{"formula": "the aqueous cleavage of the B-O bond of B(OH)2-OSi(OH)3 (a cluster model of borosilicate glass) by OH⁻", "case": "4 further explicit waters, etchant at 1 mol/L, associative path", "xc": "ωB97M-V/SMD//B3LYP-D4", "remark": "this method missed its lab check", "reactant complex (RC) electronic energy relative to infinitely separated reactants [kJ mol⁻¹]": -95.1, "electronic energy of TS1 (B–O bond formation and H transfer) relative to the separated reactants [kJ mol⁻¹]": -73.0, "E_elec rel. to isolated reactants (INT, adduct) [kJ mol⁻¹]": -117.4, "electronic energy ΔE of the second TS (rupture of the B–O bond) measured from the separated reactants [kJ mol⁻¹]": -73.6, "ΔE_elec of the product complex vs. separated reactants [kJ mol⁻¹]": -103.1}
{"formula": "reaction Ni(tmeda)Cl* + AlH(CH3)2Cl* → NiH(tmeda)Cl* + Al(CH3)2Cl* on Al-terminated NiAl(100)", "case": "tmeda: tetramethylethylenediamine", "xc": "optB88-vdW//rev-vdW-DF2", "remark": "this method puts whole depositions too far uphill; a bond is so stretched that an adsorbate may be little more than its pieces", "ΔrE for separately adsorbed species [eV]": -0.18}
{"formula": "gas-phase ion-pair formation e⁻ + SbH(iPr)2 → SbH(iPr)⁻ + iPr⁺ + e⁻", "xc": "ωB97M-V//ωB97X-D3(BJ)", "remark": "not checked against measurements", "thermochemical reaction threshold ΔE(0 K) [eV]": 8.23}
{"formula": "hexagonal Co (cobalt metal)", "sg": "No. 194", "case": "freestanding 2.38-nm-thick (0001)-oriented thin film, 12 atomic layers", "xc": "DFT (PBEsol)", "maximum magnetic moment per atomic site [μ_B]": 1.69, "algebraically smallest magnetic moment on any atom (largest moment defined as positive) [μ_B]": 1.56, "net total of the atom-resolved magnetic moments (12-atom cell) [μ_B]": 19.08}
{"formula": "clean Ag(111)", "case": "ordered monolayer of the amine C8H19N (R-NH2 → RNH2*, R = octyl), 5.56 molecules per nm², 2 per cell", "xc": "BEEF-vdW on rev-vdW-DF2 geometries", "remark": "not checked against measurements; not every molecule is bonded to the surface", "per-molecule reaction energy ΔEr (from the uncoated surface and gaseous reactant, ΔEr < 0 favorable) [eV]": -0.72}
{"formula": "AlN (aluminium nitride)", "case": "Sr substituting for Al, charge +1, spin 1, about Cs symmetry", "xc": "HSE06 hybrid DFT", "N↑ − N↓ summed over all Al atoms [electrons]": -0.01, "N↑ − N↓ summed over all N atoms [electrons]": 1.90, "N↑ − N↓ summed over all Sr atoms [electrons]": 0.11}
{"formula": "zinc-blende InP", "sg": "F-43m", "case": "B on In's site next to interstitial H, charge +1, atom: P with 1 H at 1.42 Å and 3 In at 2.56 Å, 1.4 Å from the defect", "xc": "PBEsol ΔSCF on r²SCAN geometries", "remark": "such values missed their lab check, which had only other elements; one k-point can split like atoms by about 0.3 eV", "P 2p core-electron binding energy shift (ΔCEBE) relative to the pristine lattice [eV]": 0.55}
{"formula": "Ru2Al3", "sg": "I4/mmm", "case": "Y migration by the vacancy mechanism, on Ru's site, paired with a vacancy of Ru", "xc": "PBEsol on r²SCAN geometries", "remark": "not checked against measurements; an upper bound; activation energies built on it missed their lab check", "migration barrier within the (001) plane [eV]": 3.46, "upper bound on the migration barrier for three-dimensional diffusion [eV]": 7.09, "energy of the highest solute–vacancy exchange transition state above the lowest-energy solute–vacancy pair [eV]": 3.46}